Calculated properties

Mg₃HfTi₂N₆ (space group C2/m, #12)
functional: optB88-vdW
remark: doubtful
conduction-band effective mass: 0.42 m_e

MgCdSSe (space group Cm, #8)
functional: HISS
conduction-band effective mass: 0.21 m_e

CdZn₂SSe₂ (space group I-4m2, #119)
functional: SCAN+rVV10
conduction-band effective mass: 0.12 m_e

CsPbTlCl₆ (space group P312, #149)
functional: PBEsol
conduction-band effective mass: 1.62 m_e

La8P8Se7S (space group Pm)
functional: PBEsol
conduction-band effective mass: 0.34 m_e

Ir₄Sb₃AsTe₄ (space group P1, #1)
functional: PBEsol
conduction-band effective mass: 0.64 m_e

MgCu₂TiS₄ (space group I-4, #82)
functional: HSE06
remark: doubtful
conduction-band effective mass: 1.16 m_e

GeBiSbTe4 (space group P21/m)
functional: optB88-vdW
conduction-band effective mass: 0.10 m_e

AgAlS2O8 (space group C2/m)
functional: mBJ
conduction-band effective mass: 0.65 m_e

MoSSe (space group R3m, #160), 2D slab, 2L
functional: MS1
conduction-band effective mass: 0.47 m_e

Be₂ZnHgS₄ (space group Pm, #6)
functional: PBEsol
conduction-band effective mass: 0.26 m_e

RbMgP (space group P4/nmm, #129)
functional: LDA
remark: doubtful: the result may owe much to the strain of another method's geometry
conduction-band effective mass: 0.16 m_e

Cu4Al4Te3SeS4 (space group P1)
functional: PBEsol
conduction-band effective mass: 0.16 m_e

Ag₂SiS₃ (space group Cmc2₁, #36)
functional: PBEsol
conduction-band effective mass: 0.20 m_e

LiZnPO₄ (space group I-4, #82)
functional: vdW-DF3-opt1
conduction-band effective mass: 0.55 m_e

BiSeBr (space group P3m1), sheet, 2 layers
functional: TPSS
conduction-band effective mass: 0.26 m_e

Cs₄Se₂TeS₃ (space group P1, #1)
functional: PBEsol
conduction-band effective mass: 0.53 m_e

CsK₂AsO₄ (space group I-42m, #121)
functional: r2SCAN+D3(BJ)
conduction-band effective mass: 0.44 m_e

HgZn₄STe₄ (space group Imm2, #44)
functional: r2SCAN+D3(BJ)
conduction-band effective mass: 0.10 m_e

Ge4Se3Te (space group P21/m)
functional: r2SCAN+rVV10
conduction-band effective mass: 0.26 m_e

Sr2Nb2O7 (space group C2/m)
functional: r2SCAN+D3(BJ)
remark: doubtful
conduction-band effective mass: 2.26 m_e

SnCd₂HgS₄ (space group I-4, #82)
functional: r²SCAN
conduction-band effective mass: 0.39 m_e

HfSHBr (space group R3m, #160), 2D slab, thickness 1 layer
functional: GLLB-SC
conduction-band effective mass: 2.31 m_e

K2PbMo2O8 (space group R-3m)
functional: vdW-DF
remark: doubtful
conduction-band effective mass: 1.43 m_e